DFT results

According to r²SCAN, the (112) surface of MgPd5Ag2 (I4/mmm) has a work function of 4.6 eV.

According to r²SCAN, a (116) slab of ThCr2Si2-type Co₂SmSi₂ (spin polarisation off) has a work function of 3.9 eV.

According to r²SCAN, a (112) slab of CdPd₆Ta (P4/mmm) has a work function of 4.8 eV.

At the r2SCAN+rVV10 level, the (110) surface of Ba8IrO2 (C2/m) shows a work function of 2.4 eV.